Computed values

Ga-substituted wurtzite Zn0.67Mg0.33O (cation-site fraction 4.17%) with compensating cation vacancies (cation-site fraction 2.08%), zero stress, one Zn29Mg16Ga2O48 special quasirandom structure (SQS) by HSE06 (remark: the same calculation in r2SCAN+rVV10 missed its lab check) → high-frequency dielectric constant perpendicular to the c axis 3.29, ε∞ parallel to c 3.34
wurtzite ZnO doped with 8.33% Be on the cation sites, (0001) epitaxial film, +3% biaxial strain, alloy modeled by one Zn44Be4O48 SQS by r2SCAN+rVV10 (remark: this method missed its lab check) → high-frequency dielectric constant perpendicular to the c axis 4.24, ε∞ parallel to c 4.23
Be-Hf co-doped wurtzite GaN with 8.33% Be and 8.33% Hf on the cation sites, zero stress, one Ga40Be4Hf4N48 special quasirandom structure (SQS) by PBEsol (remark: the same calculation in r2SCAN+rVV10 missed its lab check) → high-frequency dielectric constant perpendicular to the c axis 6.04, ε∞ parallel to c 6.28
Li-Zr co-doped wurtzite GaN with 8.33% Li and 16.7% Zr on the cation sites, zero stress, one Ga36Zr8Li4N48 special quasirandom structure (SQS) by r2SCAN+rVV10 (remark: this method missed its lab check) → high-frequency dielectric constant perpendicular to the c axis 5.85, ε∞ parallel to c 6.00
S-doped wurtzite ZnO (8.33% anion substitution), unstrained Zn48O44S4 supercell by LDA (remark: the same calculation in r2SCAN+rVV10 missed its lab check) → high-frequency dielectric constant perpendicular to the c axis 5.15, ε∞ parallel to c 5.32